## Pd3B (Pnma)
r2SCAN meta-GGA results
bulk modulus B: 192 GPa